hydroxyl-covered β-Ga2O3(010) slab with 5.8 terminal and 5.8 bridging OH per nm² of surface, O atom (in CH4GaO; bonded to H and Ga, and to Ga of the surface; accepting an H bond from O) of the adsorbed product of the step O-GaMe2* + H2O → O-GaMe(OH)* + CH4 (earlier: GaMe3 binds at O-H and loses Me as CH4), coverage 0.73 per nm² by HSE06 ΔSCF on r2SCAN+rVV10 geometries (remark: not checked against measurements; the product may have lower forms) => O 1s core-level shift with respect to O bound to 2 H atoms in gaseous H2O -2.62 eV
hydroxylated hexagonal La2O3(0001), with 10.0 OH per nm², O atom (bonded to H and C, and to La of the surface; accepting 2 H bonds from O, donating an H bond to O) of intact adsorbed iPrOH, coverage 0.83 per nm² by PBEsol ΔSCF on r2SCAN+rVV10 geometries (remark: its lab check passed, but had no case like this; one of several forms of this termination; the surface is metastable, as it has a lower form; the substrate's O line converged slowly; a little less sure, as it converged slowly) => ΔEB(O 1s) relative to the substrate line 3.53 eV
Al2O3/4H-SiC(0001), O atom (bonded to 4 Al at 1.86 to 2.18 Å; 4.3 Å from the defect's centre; 3.1 Å into the amorphous Al2O3 from the interface at the Si face (0001) of 4H-SiC) at an O vacancy (charge 0; 5.3 Å into the amorphous Al2O3 from the interface at the C face (000-1) of 4H-SiC) in a stack by HSE06 ΔSCF (remark: atoms' shifts narrowly missed their lab check; one small model of the interface) => oxygen 1s binding energy minus its average over the interior of the amorphous Al2O3 lacking the defect -0.38 eV
bare Mo(110), O atom (bonded to C, and to 2 Mo of the surface; one of 2 alike) of intact adsorbed dicobalt hexacarbonyl tert-butylacetylene, coverage 0.65 per nm² by r2SCAN ΔSCF on r2SCAN+rVV10 geometries (remark: not checked against measurements; partly dissociated, with a bond stretched by over 18%) => ΔEB(O 1s) + Φ(adsorbate-free surface), relative to gaseous Co2(CO)6(HC≡CtBu), O bonded to C -3.63 eV, initial-state part of the O 1s shift (relative to O bonded to C in gaseous CCTBA, after adding the adsorbate-free surface's work function) -0.61 eV, final-state (screening) part of the O 1s shift (relative to O bonded to C in gaseous CCTBA, after adding the adsorbate-free surface's work function) -3.02 eV
orthorhombic-phase (100) Hf0.5Zr0.5O2 on top of a-SiO2, O atom (bonded to 1 Si at 1.65 Å, 1 Hf at 2.08 Å and 1 Zr at 2.31 Å; 3.2 Å from the defect's centre; 0.9 Å into the orthorhombic Hf0.5Zr0.5O2 from the interface) at an O vacancy (charge +2; 1.9 Å into the amorphous SiO2 from the interface) in a stack by HSE06 ΔSCF (remark: atoms' shifts narrowly missed their lab check; one small model of the interface; the alloy is an ordered stand-in; includes a wider rearrangement of the stack; atoms move off their sites; the defect has rebonded away from its first site) => O 1s BE shift with respect to the mean line of pristine o-Hf0.5Zr0.5O2 1.53 eV
amorphous InGaO_x (In/Ga = 1/1), O atom (neighbours In at 2.13 Å (which has 6 O), In at 2.14 Å (5 O), In at 2.16 Å (6 O)), defect-free, quenched sample 5 by LAK ΔSCF on r2SCAN geometries (remark: not checked against measurements; a learned potential made the glass) => EB(O 1s) − ⟨EB(O 1s, defect-free film)⟩ -0.64 eV
amorphous InGaZnO4 with a low mass density of 5.24 g cm⁻³, hydroxyl's O at interstitial H (charge -1; with two electrons trapped on metals) by LAK ΔSCF on r2SCAN geometries (remark: a learned potential made the glass; without the cell's charged background, about 0.2 eV higher per unit of positive charge; some sites may ionize in a larger cell; some sites aren't minima in HSE06; most sites include a lasting rearrangement of the glass; most sites are probably less stable than at charge +1) => average O 1s BE shift for the 7 sites with 1 In and 1 Zn nearest neighbors (vs. the O mean in the defect-free film) 0.90 eV, average O 1s BE shift for the 4 sites with 1 In and 2 Zn nearest neighbors (vs. the O mean in the defect-free film) 1.36 eV
amorphous In-Ga-Zn oxide (In:Ga:Zn = 2:1:3), O atom (neighbours Ga at 1.84 Å (which has 5 O), Zn at 1.88 Å (4 O), Zn at 1.94 Å (4 O); 2.76 Å from the defect) at an O vacancy holding one H (charge +1; as H on metal; the missing O was bonded to 1 In, 1 Ga and 1 Zn; nearest metals Zn at 1.9 Å, In at 2.2 Å, In at 3.0 Å, Zn at 3.1 Å and Zn at 3.1 Å) by r2SCAN ΔSCF (remark: not checked against measurements; a learned potential made the glass; includes a lasting rearrangement of the glass; without the cell's charged background, about 0.2 eV higher per unit of positive charge) => EB(O 1s) − ⟨EB(O 1s, defect-free film)⟩ -0.75 eV
monoclinic HfO2(-111) hydroxylated to 2.3 bridged and 2.3 terminal OH groups/nm², O atom (bonded to C and Si; accepting an H bond from O) of intact adsorbed (3-aminopropyl)triethoxysilane, coverage 0.76 per nm² by HSE06 ΔSCF on r2SCAN+rVV10 geometries (remark: not checked against measurements; partly dissociated, with a bond stretched by over 18%; a bond of the surface opens) => core-level O 1s binding-energy shift (relative to O bonded to C and Si in gaseous APTES) -0.43 eV
monoclinic HfO2(001)/amorphous SiO2 stack, O atom (bonded to 2 Si at 1.59 to 1.60 Å with an angle of 155°; 2.5 Å from the defect's centre; 2.1 Å into the amorphous SiO2 from the interface) at interstitial H (charge -1; 4.1 Å into the amorphous SiO2 from the interface) in a stack by r2SCAN ΔSCF on HSE06 geometries (remark: atoms' shifts narrowly missed their lab check; one small model of the interface; includes this model's interface dipole) => O 1s core-level shift relative to the mean binding energy inside the defect-free monoclinic HfO2 1.05 eV
amorphous In-Ga-Zn-O (In:Ga:Zn = 1:3:6), O atom (neighbours Ga at 1.82 Å (which has 4 O), Zn at 1.92 Å (4 O), In at 2.15 Å (5 O); 2.73 Å from the defect) at an O vacancy with one H 2.3 Å away (charge -1; as H on metal; the missing O was bonded to 1 Ga and 3 Zn; the metals nearest to the vacant site are Ga at 1.5 Å, Zn at 1.7 Å, Zn at 1.7 Å, Zn at 2.6 Å and In at 3.4 Å) by LAK ΔSCF on r2SCAN geometries (remark: not checked against measurements; a learned potential made the glass; metals trap two of the electrons, and in HSE06 such forms are almost never as stable as charge +1; without the cell's charged background, about 0.2 eV higher per unit of positive charge) => EB(O 1s) − ⟨EB(O 1s, defect-free film)⟩ -0.32 eV
amorphous GaZnO_x (Ga/Zn = 2/1), O atom (of those within 4 Å) whose 1s level changes most at an O vacancy holding one H (charge -1; with two electrons trapped on metals) by LAK ΔSCF on r2SCAN geometries (remark: not checked against measurements; a learned potential made the glass; without the cell's charged background, about 0.2 eV higher per unit of positive charge; some sites may ionize in a larger cell; some sites include a lasting rearrangement of the glass) => ΔEB(O 1s) relative to the O average in the defect-free film (mean of 26 sites) -0.46 eV, O 1s core-level shift (CLS) from the mean O 1s BE of the defect-free film, minimum across 26 sites -1.32 eV, O 1s chemical shift with respect to the average O 1s binding energy in the defect-free film, highest of 26 sites 0.62 eV, average O 1s BE shift for the 11 sites with 2 Ga and 1 Zn nearest neighbors (vs. the O mean in the defect-free film) -0.54 eV, average O 1s BE shift for the 3 sites with 2 Ga and 2 Zn nearest neighbors (vs. the O mean in the defect-free film) -0.36 eV, mean O 1s core-level binding-energy shift over the 7 sites bonded to 3 Ga (relative to the O mean in the defect-free film) -0.07 eV
α-cristobalite SiO2(101) slab with single (Q3) silanols at a coverage of 4.9 nm⁻², O atom (in Cl3HMoO2; bonded to O and Mo) of the adsorbed product of the step O-MoCl4* + H2O2 → O-MoCl3(OOH)* + HCl (earlier: MoCl5 binds at O-H and loses Cl as HCl), coverage 0.61 per nm² by HSE06 ΔSCF on r2SCAN+rVV10 geometries (remark: not checked against measurements; the product may have lower forms; less sure, as electrons probably drifted into a level that the hole pulls down) => BE(O 1s) − BE(O 1s of O bonded to H and O in gaseous H2O2) -1.58 eV
Cu(111) (clean surface), O atom (bonded to C and Si; one of 2 alike) of intact adsorbed Si(OMe)4, coverage 1.14 per nm² by RPBE ΔSCF on r2SCAN+rVV10 geometries (remark: not checked against measurements; the hole is probably overscreened in this small cell) => core-level O 1s binding-energy shift (relative to O bonded to C and Si in gaseous Si(OMe)4, after adding the adsorbate-free surface's work function) -0.15 eV
amorphous GaZnO_x (Ga/Zn = 5/1), O atom (neighbours Ga at 1.82 Å (which has 4 O), Ga at 1.86 Å (4 O), Zn at 2.03 Å (4 O)), defect-free, quenched sample 8 by LAK ΔSCF on r2SCAN geometries (remark: not checked against measurements; a learned potential made the glass) => EB(O 1s) − ⟨EB(O 1s, defect-free film)⟩ 0.12 eV
a-Al2O3 on a-InGaZnO4, O atom (bonded to 3 Al at 1.73 to 1.95 Å; 3.0 Å from the defect's centre; 3.1 Å into the amorphous Al2O3 from the interface) at an O vacancy with added Cl (charge +1; 2.1 Å into the amorphous Al2O3 from the interface) in a stack by HSE06 ΔSCF (remark: atoms' shifts narrowly missed their lab check; one small model of the interface; includes a wider rearrangement of the stack) => O 1s chemical shift relative to the same atom in the absence of the defect 0.72 eV